First-principles data

amorphous InGaZnO_x (In/Ga/Zn molar ratio 3/2/1), O atom (bonded to 1 In, 1 Ga and 1 Zn at 1.83 to 2.04 Å), pristine, quenched model 5 / HSE06 on r2SCAN geometries (remark: such values missed their lab check; a learned potential made the glass) / quadrupole coupling C_Q of ¹⁷O: 5.67 MHz
amorphous In-Ga-Zn oxide (In:Ga:Zn = 3:1:1), O atom (bonded to 3 In; 3.73 Å from the defect) at interstitial H (charge +1; as a hydroxyl; nearest metals In at 2.6 Å, Ga at 2.7 Å, In at 2.7 Å, In at 2.9 Å and In at 3.0 Å) / HSE06 on r2SCAN geometries (remark: such values missed their lab check; a learned potential made the glass) / quadrupole coupling C_Q of ¹⁷O: -3.98 MHz
amorphous Ga-Zn-O with Ga:Zn = 2:1, O atom (bonded to 2 Ga and 1 Zn at 1.83 to 2.01 Å) (the higher in coupling of 2 such), pristine, quenched model 8 / HSE06 on r2SCAN geometries (remark: such values missed their lab check; a learned potential made the glass) / quadrupole coupling C_Q of ¹⁷O: 6.16 MHz
amorphous In-Ga-Zn oxide (In:Ga:Zn = 2:3:1), O atom (bonded to 2 Ga and 2 Zn; to 2 Ga and 1 Zn without the defect; 2.54 Å from the defect) at interstitial H (charge -1; as H on metal; nearest metals Ga at 1.5 Å, Ga at 2.5 Å, Ga at 2.7 Å, In at 2.9 Å and In at 3.2 Å) / r²SCAN (remark: such values missed their lab check; a learned potential made the glass; usually not the lowest form at this charge) / quadrupole coupling C_Q of ¹⁷O: -4.49 MHz / field-gradient asymmetry η: 0.09